Simulation summary

r2SCAN+U gives MnRb2GeCl6 (Fm-3m) a density of 3.10 g/cm³ and an energy above competing phases of 39 meV/atom. r²SCAN predicts that Ca2FeH6 (calcium iron hydride) (Fm-3m) has a density of 2.77 g/cm³, an energy above competing phases of -157 meV/atom and a cohesive energy of 3.14 eV/atom. r²SCAN gives CoCu2Sr2O2S2 (I4/mmm) a density of 5.42 g/cm³, an energy above competing phases of 74 meV/atom and a cohesive energy of 4.63 eV/atom. r²SCAN predicts that KOsO3 (Pm-3m) has a density of 7.81 g/cm³, an energy above competing phases of 43 meV/atom and a cohesive energy of 4.93 eV/atom. r²SCAN predicts that Ga4Ir4Ca (I4/mmm) has a density of 12.42 g/cm³, a cohesive energy of 5.23 eV/atom and a states at Fermi level of 0.314 per eV per atom. PBEsol gives Rh2SrGeAs (I4mm) a density of 7.89 g/cm³ and a states at Fermi level of 0.50 per eV per atom. r²SCAN predicts that Be3N2 (beryllium nitride) (Pn-3m) has a density of 2.75 g/cm³ and a cohesive energy of 5.11 eV/atom. Experiment gives Be3N2 (Ia-3) a density of 2.71 g/cm³ (printed as specific gravity). r²SCAN predicts that beta-diantimony tetroxide (nonmagnetic calculation) has a density of 6.61 g/cm³ and a cohesive energy of 4.24 eV/atom. Experimentally, SbO2 (cervantite, Pna21) has a density of 6.641 g/cm³ (calculated from X-ray cell). Experimentally, SbO2 (phase not stated) has a cohesive energy of 4.1853 eV per atom (0 K). r²SCAN gives Sb2O3 (Iba2) a density of 5.56 g/cm³, an energy above competing phases of 23 meV/atom and a cohesive energy of 4.11 eV/atom. Measurements on Sb2O3 (phase not stated) find a density of 5.67 g/cm³ (printed as specific gravity) and a cohesive energy of 4.0547 eV per atom (0 K). r2SCAN+rVV10 predicts that Na3VSe4 (I-43m) has a density of 3.76 g/cm³, an energy above competing phases of 9 meV/atom and a cohesive energy of 3.46 eV/atom. r²SCAN predicts that cristobalite-type boron phosphate has a density of 2.79 g/cm³, an energy above competing phases of -185 meV/atom and a cohesive energy of 5.97 eV/atom. In experiments on it, the density is 2.802 g/cm³ (high-cristobalite type, X-ray density). r²SCAN gives L12 SnPt3 a density of 17.92 g/cm³, a cohesive energy of 5.47 eV/atom and a states at Fermi level of 0.30 per eV per atom. r2SCAN+rVV10 predicts that GeMoN2S (P3m1) has a density of 5.72 g/cm³ and a cohesive energy of 5.09 eV/atom. r2SCAN+rVV10 predicts that AuKCs2F6 (P4/m) has a density of 5.16 g/cm³, an energy above competing phases of 11 meV/atom and a cohesive energy of 3.52 eV/atom. r²SCAN predicts that half-Heusler MgLiAs has a density of 3.01 g/cm³, an energy above competing phases of -88 meV/atom and a cohesive energy of 2.95 eV/atom. r²SCAN gives Ag2RbF7 (C2/c) (nonmagnetic calculation) a density of 4.36 g/cm³ and a cohesive energy of 2.88 eV/atom. PBE predicts that Cu8Rb3Se6 (C2/m) has a density of 5.51 g/cm³, an energy above competing phases of 14 meV/atom, a cohesive energy of 3.17 eV/atom and a states at Fermi level of 0.34 per eV per atom. r2SCAN+rVV10 predicts that BaPd2Sb2 (P4/nmm) has a density of 8.16 g/cm³, an energy above competing phases of -37 meV/atom, a cohesive energy of 4.21 eV/atom and a states at Fermi level of 0.49 per eV per atom. r²SCAN gives Ba2LuBiO6 (I4/m) a density of 8.09 g/cm³, an energy above competing phases of -98 meV/atom and a cohesive energy of 5.45 eV/atom. r2SCAN+rVV10 gives Li2SiTeO6 (P-31c) a density of 4.38 g/cm³, an energy above competing phases of 60 meV/atom and a cohesive energy of 4.83 eV/atom. r2SCAN+U gives NbTiCoO6 (R3) (nonmagnetic calculation) a density of 4.98 g/cm³. r²SCAN gives CaWO4 (P2/c) a density of 6.26 g/cm³, an energy above competing phases of 32 meV/atom and a cohesive energy of 6.41 eV/atom. In experiments on CaWO4 (scheelite, I41/a), the density is 6.12 g/cm³ (X-ray density). r²SCAN gives PbHgCa (P6_3mc) a density of 8.89 g/cm³, an energy above competing phases of -8 meV/atom and a states at Fermi level of 0.17 per eV per atom. r²SCAN predicts that Mg2Zr7Pt (P4/mmm) has a density of 6.59 g/cm³, a cohesive energy of 5.04 eV/atom and a states at Fermi level of 1.053 per eV per atom. r2SCAN+D4 predicts that matlockite-type bismuth oxide iodide has a density of 7.83 g/cm³ and an energy above competing phases of -35 meV/atom. Experimentally, it has a density of 7.922 g/cm³. PBE predicts that Co2B (dicobalt boride) (I4/mcm) has a density of 8.19 g/cm³, an energy above competing phases of 21 meV/atom, a cohesive energy of 5.67 eV/atom and a states at Fermi level of 0.97 per eV per atom. As measured, it has a density of 8.048 g/cm³ (X-ray). r²SCAN predicts that WPb2O5 (C2/m) has a density of 7.98 g/cm³ and a cohesive energy of 5.35 eV/atom. r²SCAN gives La2MgSi2 (P4/mbm) a density of 4.66 g/cm³, an energy above competing phases of -53 meV/atom, a cohesive energy of 4.51 eV/atom and a states at Fermi level of 0.37 per eV per atom. r2SCAN+U gives Mo5Ba2O10 (P-1) a density of 5.65 g/cm³ and an energy above competing phases of 63 meV/atom. r²SCAN predicts that AuNa5O2Te (P4/mmm) has a density of 4.08 g/cm³, an energy above competing phases of 24 meV/atom and a cohesive energy of 3.05 eV/atom. r2SCAN+rVV10 gives K2CaMgBi2 (Pmc21) a density of 4.67 g/cm³ and a cohesive energy of 2.55 eV/atom. PBE gives YGeTe (P4/nmm) a density of 6.27 g/cm³, an energy above competing phases of 98 meV/atom, a cohesive energy of 4.37 eV/atom and a states at Fermi level of 0.54 per eV per atom.